Calculated properties

- TaVFe (Imma): DFT (PBEsol) bulk modulus 248 GPa
- CrSeBr (Pmmn), sheet, 1 layer: hybrid DFT (HSE06) net magnetic moment 1.0 μB per atom
- MgCu2In(10-10) surface (P63/mmc), 11.3 Å thick layer: hybrid DFT (HSE06) calculated band gap 0.0 eV
- FrAgSnF6 (P312): HISS mean electron effective mass 0.58 electron masses